YNi$_4$As$_2$ [P4$_2$/mnm]
functional: r2SCAN meta-GGA
4d-projected local density of states at the Fermi level per eV per yttrium atom: 0.53
3d-projected local density of states at the Fermi level per eV per nickel atom: 0.90
4s-projected local density of states at the Fermi level per eV per arsenic atom: 0.022
4p-projected local density of states at the Fermi level per eV per arsenic atom: 0.38

Sr$_2$Au$_4$GeSb$_3$ [P-4m2]
functional: r2SCAN+rVV10
real dielectric function ε$_1$(633 nm): 3.7
absorptive part ε$_2$ of the complex permittivity for 633 nm light: 16

Ba$_2$CuWO$_6$ [C2/m]
functional: r2SCAN meta-GGA
pressure derivative of the band gap: -25.8 meV/GPa
calculated dE_g/d ln V: 2.80 eV
d ln M/d ln V: 0.11
bulk modulus −V(∂P/∂V): 108 GPa

niobium pentafluoride (NbF$_5$) [Pmc2$_1$]
functional: HSE06 hybrid DFT
calculated E$_g$: 7.13 eV

tantalum hemicarbide (Ta$_2$C) [Pbcn]
functional: r2SCAN meta-GGA
K$_0$: 282 GPa

La4RuAu3 [Pm]
functional: r2SCAN meta-GGA
calculated E$_g$: 0.00 eV

Ni$_3$Pt$_2$Cu [C2/m]
functional: r2SCAN meta-GGA
nearest-neighbour spacing d(Ni–Ni): 2.46 angstrom
distance between the nearest nickel and platinum atoms: 2.52 angstrom
distance between the nearest platinum and copper atoms: 2.58 angstrom

monoclinic Ba2PbPaS6 [P21/c, monoclinic]
functional: r2SCAN+rVV10
5d-projected local density of states at the Fermi level per eV per barium atom: 0.066
6s-projected local density of states at the Fermi level per eV per lead atom: 0.79
6p-projected local density of states at the Fermi level per eV per lead atom: 0.013
6d-projected local density of states at the Fermi level per eV per protactinium atom: 0.14
5f-projected local density of states at the Fermi level per eV per protactinium atom: 0.68
3p-projected local density of states at the Fermi level per eV per sulfur atom: 0.37

LaMnGe$_3$ [P6$_3$/mmc]
functional: r2SCAN meta-GGA
nearest-neighbour spacing d(Ge–Ge): 2.57 angstrom
distance between the nearest manganese and germanium atoms: 2.59 angstrom
distance between the nearest lanthanum and germanium atoms: 3.13 angstrom

AgAuGa [P-6m2]
functional: r2SCAN meta-GGA
distance between the nearest gold and gallium atoms: 2.59 angstrom
nearest-neighbour spacing d(Ag–Ag): 2.95 angstrom

La$_2$MgIr$_4$Sn$_3$ [P-4m2], Mössbauer signal from 119Sn nuclei
functional: r2SCAN meta-GGA
mean IS (vs. CaSnO$_3$ or SnO$_2$): 1.51 mm/s

InSe3 [P1]
functional: HSE06 hybrid DFT
calculated smallest direct band-gap energy E$_g$,dir: 1.42 eV
calculated band gap with SOC: 1.38 eV

Hf$_3$Pd$_2$Zn [P4mm]
functional: r2SCAN meta-GGA
σ$_{abs}$/V for a small spherical nanoparticle in water at λ = 400–700 nm: 15 μm²/μm³
σ$_{abs}$/V for a small spherical nanoparticle in water at λ = 700–1350 nm: 5.4 μm²/μm³

La$_5$In$_2$Ga [Pbam]
functional: r2SCAN meta-GGA
remark: metallic, and in good metals electrons carry most of the heat
B/G ratio: 1.96
speed of sound (longitudinal): 3.33 km/s
S-wave velocity V$_S$: 1.83 km/s
average speed of sound: 2.04 km/s
T$_D$: 192 K
lower limit of lattice thermal conductivity: 0.39 W/mK

La$_2$NiCu$_3$As$_4$ [P-4m2]
functional: r2SCAN meta-GGA
distance between the nearest copper and arsenic atoms: 2.41 angstrom
distance between the nearest nickel and arsenic atoms: 2.48 angstrom
distance between the nearest lanthanum and nickel atoms: 3.18 angstrom

Sc4RuGa3 [Pmm2]
functional: r2SCAN meta-GGA
lightness (L*): 77
a* coordinate in CIELAB color space: 4
b* (CIELAB color): 5
CIELAB chroma C*: 7